First-principles data

[r2SCAN+rVV10] non-polar orthorhombic (Pbcn) Hf0.75Zr0.25O2 with Ti on 3.12% of the cation sites, stress-free, one quasi-random Hf23Zr8TiO64 cell: Ti effective coordination number = 5.6, average bond length of Ti = 1.971 Å, Hf effective coordination number = 5.8, average bond length of Hf = 2.080 Å, Zr effective coordination number = 5.8, average bond length of Zr = 2.094 Å